Computed values

Task: estimate the HSE06 result for Ga1 P1 Se2 Te2 (space group P1).
Answer: unit-cell parameter a 6.133 Å, lattice constant b 6.153 Å, c-axis length 6.362 Å, crystallographic density Dx 4.612 g/cm³, average nearest-neighbor distance 2.337 Å and mean separation ⟨d⟩ between gallium and its 4 closest neighbors 2.541 Å

Q: What does r2SCAN give for Au1 In1 Te3 Zr1 (space group Cmcm)?
A: The unit-cell parameter a is 4.125 Å, the lattice constant b is 15.28 Å, the c-axis length is 10.94 Å, the crystallographic density Dx is 7.575 g/cm³, the average nearest-neighbor distance is 2.878 Å and the separation of the closest pair of atoms is 2.719 Å.

Q: What does r2SCAN give for Be1 Ca2 N2 (space group I4/mmm)?
A: The unit-cell parameter a is 3.552 Å and the c-axis length is 11.52 Å.

Q: What does r2SCAN give for Mn4 Rh1 Ta5 (space group P4/mmm)?
A: The unit-cell parameter a is 3.039 Å, the c-axis length is 15.67 Å, the crystallographic density Dx is 14.08 g/cm³, the average nearest-neighbor distance is 2.640 Å and the separation of the closest pair of atoms is 2.615 Å.

Q: What does HSE06 give for Al4 Ge1 N6 Zn1 (space group Cm)?
A: The unit-cell parameter a is 5.421 Å, the lattice constant b is 9.390 Å and the c-axis length is 5.056 Å.

Q: What does HSE06 give for oxygen-site sulfur (S_O) (site 1 of 2) in La3 Lu1 O6 (space group R-3) (1 in 24)?
A: The unit-cell parameter a is 10.09 Å, the c-axis length is 11.85 Å, the mean distance between the dopant and its 4 nearest neighbours is 2.812 Å and the per-atom volume change ΔV/V0 is 1.277 %.

Task: estimate the r2SCAN result for Ag1 Cu2 Y3 (space group P4/mmm).
Answer: unit-cell parameter a 3.515 Å, c-axis length 10.58 Å, crystallographic density Dx 6.375 g/cm³, average nearest-neighbor distance 3.025 Å and mean separation ⟨d⟩ between silver and its 8 closest neighbors 3.121 Å

Task: estimate the PBEsol result for SrMnSi (space group P4/nmm).
Answer: unit-cell parameter a 3.926 Å, c-axis length 9.006 Å, crystallographic density Dx 4.083 g/cm³, average nearest-neighbor distance 2.615 Å and separation of the closest pair of atoms 2.346 Å

Task: estimate the r²SCAN+rVV10 result for antimony-site rhenium (Re_Sb) (site 1 of 2) in hexagonal GeSb4Te7 (space group P-3m1) (1 in 12).
Answer: unit-cell parameter a 4.264 Å, c-axis length 23.54 Å, mean distance between the dopant and its 6 nearest neighbours 2.711 Å and per-atom volume change ΔV/V0 -1.734 %

Q: What does r2SCAN give for iridium-site niobium (Nb_Ir) in Co1 Ir1 O6 Sr3 (space group R-3c) (1 in 4)?
A: The unit-cell parameter a is 9.661 Å, the c-axis length is 11.11 Å, the mean distance between the dopant and its 6 nearest neighbours is 1.994 Å and the per-atom volume change ΔV/V0 is 1.772 %.

Q: What does r2SCAN give for copper-site gold (Au_Cu) in Al3 Cu2 Pd1 Zr3 (space group P-62m) (1 in 12)?
A: The unit-cell parameter a is 6.602 Å, the c-axis length is 4.056 Å, the mean distance between the dopant and its 9 nearest neighbours is 2.788 Å and the per-atom volume change ΔV/V0 is 0.685 %.

Task: estimate the PBEsol result for Ba2 Na2 O2 S4 U1 (space group P-1).
Answer: unit-cell parameter a 6.322 Å, lattice constant b 6.692 Å and c-axis length 6.738 Å

Q: What does r2SCAN give for Ge2BiSbSe5 (space group Cm)?
A: The unit-cell parameter a is 12.87 Å, the lattice constant b is 5.760 Å and the c-axis length is 9.090 Å.

Task: estimate the r2SCAN result for nitrogen-site oxygen (O_N) (next to 6 Ta) in ordered Ta0.5Nb0.5N (space group P-3m1) (16.7% O).
Answer: unit-cell parameter a 2.900 Å, c-axis length 17.86 Å, mean distance between the dopant and its 6 nearest neighbours 2.313 Å and per-atom volume change ΔV/V0 0.223 %

Q: What does r2SCAN give for In1 Na2 S4 Tl1 (space group P2/m)?
A: The unit-cell parameter a is 6.713 Å, the lattice constant b is 3.869 Å and the c-axis length is 7.023 Å.

Q: What does r2SCAN give for Sc4 Zn1 Zr1 (space group P4/mmm)?
A: The unit-cell parameter a is 3.260 Å and the c-axis length is 12.78 Å.